Calculated properties

compound  space group  case  theory  remark  result
cubic TiS2  Fd-3m  electrons  r2SCAN + spin-orbit coupling  The undoped crystal's own electrons and holes change the coefficient by 10 μV/K or more up to 10¹⁹ per cm³ at 300 K, up to 10²⁰ at 600 K and up to 10²⁰ at 900 K, and the second set's often at heavier doping and lower temperature too. Those values, of which some even have their sign reversed, hang on the gap, and on giving electrons and holes the same relaxation time. r2SCAN usually makes a gap too narrow. HSE06 gives these bands a gap of 0.23 eV  maximum PF/τ at 600 K with a Seebeck coefficient of at least 100 μV/K in magnitude 12 ×10¹⁰ W/(m K² s); maximum PF/τ at 900 K with a Seebeck coefficient of at least 100 μV/K in magnitude 27 ×10¹⁰ W/(m K² s)
lanthanum hafnate pyrochlore  -  mobile holes (h⁺)  r2SCAN + spin-orbit coupling  -  maximum power factor divided by relaxation time at 300 K 16 ×10¹⁰ W/(m K² s); maximum power factor divided by relaxation time at 600 K 27 ×10¹⁰ W/(m K² s); maximum power factor divided by relaxation time at 900 K 30 ×10¹⁰ W/(m K² s)
Cu₃TaTe₃Se  R3m, no. 160  electron transport  r2SCAN + spin-orbit coupling  The undoped crystal's own electrons and holes change the coefficient by 10 μV/K or more up to 10¹⁸ per cm³ at 900 K, and the second set's often at heavier doping and lower temperature too. Those values hang on the gap, and on giving electrons and holes the same relaxation time. r2SCAN usually makes a gap too narrow. HSE06 gives these bands a gap of 1.60 eV  maximum power factor divided by relaxation time at 300 K 14 ×10¹⁰ W/(m K² s); maximum power factor divided by relaxation time at 600 K 27 ×10¹⁰ W/(m K² s); maximum power factor divided by relaxation time at 900 K 34 ×10¹⁰ W/(m K² s)
zinc-blende ZnPo  -  mobile holes (h⁺)  HSE06 + spin-orbit coupling  -  maximum PF/τ at 900 K with a Seebeck coefficient of at least 100 μV/K in magnitude 20 ×10¹⁰ W/(m K² s)
Cu₂MoTe₄  I-42m, no. 121  electron transport  r2SCAN + spin-orbit coupling  The undoped crystal's own electrons and holes change the coefficient by 10 μV/K or more up to 10¹⁹ per cm³ at 600 K and up to 10²⁰ at 900 K, and the second set's often at heavier doping and lower temperature too. Those values, of which some even have their sign reversed, hang on the gap, and on giving electrons and holes the same relaxation time. r2SCAN usually makes a gap too narrow. HSE06 gives these bands a gap of 0.71 eV  maximum power factor divided by relaxation time at 300 K 11 ×10¹⁰ W/(m K² s); maximum power factor divided by relaxation time at 600 K 32 ×10¹⁰ W/(m K² s); maximum power factor divided by relaxation time at 900 K 44 ×10¹⁰ W/(m K² s)
BaCaTaN3  Cmcm  holes  r2SCAN + spin-orbit coupling  -  maximum power factor divided by relaxation time at 300 K 42 ×10¹⁰ W/(m K² s); maximum power factor divided by relaxation time at 600 K 84 ×10¹⁰ W/(m K² s); maximum power factor divided by relaxation time at 900 K 110 ×10¹⁰ W/(m K² s)
Na₃BiO₃  I-43m, no. 217  mobile holes (h⁺)  HSE06 + spin-orbit coupling  The holes are so heavy that they may hop rather than move in bands, which the calculation assumes  maximum power factor divided by relaxation time at 300 K 12 ×10¹⁰ W/(m K² s); maximum power factor divided by relaxation time at 600 K 11 ×10¹⁰ W/(m K² s); maximum power factor divided by relaxation time at 900 K 8.8 ×10¹⁰ W/(m K² s)
Cu₂HgSiTe₃S  Cm, no. 8  mobile holes (h⁺)  HSE06 + spin-orbit coupling  -  maximum power factor divided by relaxation time at 300 K 7.6 ×10¹⁰ W/(m K² s); maximum power factor divided by relaxation time at 600 K 27 ×10¹⁰ W/(m K² s); maximum power factor divided by relaxation time at 900 K 48 ×10¹⁰ W/(m K² s)